Computed values

Formula & Symmetry & System & Theory & Remark & Result \\
\hline
PtNbB & Cmcm, no. 63 & (110) surface, half a plane of Pt termination above B and, on the other side, half a plane of Pt termination above Nb & r2SCAN & - & average surface energy 2.97 J/m2; directionally averaged mean tensile surface stress f 2.7 N/m \\
CoNb4S8 & P63/mmc & - & r2SCAN & - & NN Co–S separation 2.41 Å; NN Nb–S separation 2.44 Å \\
wurtzite aluminum arsenide & P6_3mc, no. 186 & As-on-Al antisite & r2SCAN with HSE06 band edges & further charges may be stable & E(+2/+1) - E_VBM 0.46 eV; E_CBM - E(+2/+1) 1.93 eV; E(+1/0) - E_VBM 0.94 eV; E_CBM - E(+1/0) 1.46 eV; E(0/−2) - E_VBM 2.16 eV; E_CBM - E(0/−2) 0.23 eV \\
Cs3Tl2Cl9 & R-3c & (01-12) surface, ending in half a plane of Cl over Cs, from the bulk band edges & HSE06 & - & ionisation energy 8.0 eV \\
AgC5O3NH4S & C2, no. 5 & (101) surface, O termination above H & r2SCAN+rVV10 & - & γ_surf 0.2 J/m2 \\
gallium(II) selenide & C2/m, no. 12 & - & r2SCAN+rVV10 & - & Ga–Ga nearest-neighbor distance 2.41 Å; NN Ga–Se separation 2.45 Å \\
zinc selenite & Pnma, no. 62 & In-on-Zn substitution, growth conditions giving the lowest defect formation energy & r2SCAN with HSE06 band edges & further charges may be stable & defect formation energy at mid-gap 1.08 eV \\
Hf2ON2 & I4/mmm & N on O's site & DD-RSH-CAM & - & E(0/−1) - E_VBM 1.66 eV; E_CBM - E(0/−1) 2.20 eV \\